With r2SCAN+rVV10, we obtain for SiSeS (Ima2) a shear modulus of 7.5 GPa, a Young's modulus of 19.3 GPa, a Poisson's ratio of 0.30, a volumetric mass density of 2.93 g cm⁻³, an incompressibility K of 11.8 GPa and an elastic anisotropy (universal index) of 17. In experiments on SiSeS (phase not stated), the density is 2.67 g/cm³ (orthorhombic, shock-synthesised, X-ray density).
With r²SCAN, we obtain for CaMg2Au (Cmcm) a shear modulus of 23.0 GPa, a Young's modulus of 59.3 GPa, a Poisson's ratio of 0.29, a volumetric mass density of 4.97 g cm⁻³, an incompressibility K of 46.4 GPa and an elastic anisotropy (universal index) of 0.81.
Calculations on the strontium platinum germanide Sr<sub>4</sub>Pt<sub>3</sub>Ge (Pmm2) with r²SCAN yield a shear modulus of 19.2 GPa, a Young's modulus of 50.9 GPa, a Poisson's ratio of 0.32, a volumetric mass density of 7.55 g cm⁻³, an incompressibility K of 47.4 GPa and an elastic anisotropy (universal index) of 0.25.
Calculations on the Mn-Ni-Cu compound MnNi<sub>9</sub>Cu<sub>2</sub> (P4/mmm) with r²SCAN yield a shear modulus of 90.4 GPa, a Young's modulus of 236 GPa, a Poisson's ratio of 0.30, a volumetric mass density of 9.06 g cm⁻³, an incompressibility K of 199 GPa and an elastic anisotropy (universal index) of 1.2.
Calculations on the yttrium platinum zinc silicide Y<sub>3</sub>PtZn<sub>3</sub>Si<sub>2</sub> (P-62m) with r²SCAN yield a shear modulus of 50.6 GPa, a Young's modulus of 129 GPa, a Poisson's ratio of 0.27, a volumetric mass density of 6.85 g cm⁻³, an incompressibility K of 91.0 GPa and an elastic anisotropy (universal index) of 1.7.
With r2SCAN+U, we obtain for Co<sub>2</sub>LiP<sub>3</sub>O<sub>10</sub> (P2<sub>1</sub>/m) a shear modulus of 54.4 GPa, a Young's modulus of 141 GPa, a Poisson's ratio of 0.29, a volumetric mass density of 3.61 g cm⁻³, an incompressibility K of 112 GPa and an elastic anisotropy (universal index) of 0.66.
With r²SCAN, we obtain for La3Pd4Cu2 (C2/m) a shear modulus of 17.7 GPa, a Young's modulus of 49.7 GPa, a Poisson's ratio of 0.40, a volumetric mass density of 8.17 g cm⁻³, an incompressibility K of 79.5 GPa and an elastic anisotropy (universal index) of 1.3.
Calculations on ScZr2Zn (I4/mmm) with r²SCAN yield a shear modulus of 46.0 GPa, a Young's modulus of 117 GPa, a Poisson's ratio of 0.27, a volumetric mass density of 5.79 g cm⁻³, an incompressibility K of 86.8 GPa and an elastic anisotropy (universal index) of 0.72.
With r²SCAN, we obtain for In<sub>2</sub>Cu<sub>2</sub>Pd<sub>2</sub>TiHf (P-4m2) a shear modulus of 40.8 GPa, a Young's modulus of 112 GPa, a Poisson's ratio of 0.37, a volumetric mass density of 10.2 g cm⁻³, an incompressibility K of 147 GPa and an elastic anisotropy (universal index) of 4.1.
With r²SCAN, we obtain for the Ca-Ag-Au compound Ca<sub>3</sub>Ag<sub>2</sub>Au (Cmmm) a shear modulus of 16.6 GPa, a Young's modulus of 44.2 GPa, a Poisson's ratio of 0.33, a volumetric mass density of 6.02 g cm⁻³, an incompressibility K of 44.3 GPa and an elastic anisotropy (universal index) of 0.28.
With r2SCAN+rVV10, we obtain for CuGa2(SeO3)4 (P21/c) a shear modulus of 19.3 GPa, a Young's modulus of 47.8 GPa, a Poisson's ratio of 0.23, a volumetric mass density of 4.61 g cm⁻³, an incompressibility K of 28.6 GPa and an elastic anisotropy (universal index) of 0.46.
With r²SCAN, we obtain for the barium strontium vanadium oxide Ba<sub>2</sub>SrV<sub>2</sub>O<sub>8</sub> (R-3m) a shear modulus of 33.9 GPa, a Young's modulus of 89.4 GPa, a Poisson's ratio of 0.32, a volumetric mass density of 4.91 g cm⁻³, an incompressibility K of 79.8 GPa and an elastic anisotropy (universal index) of 0.23.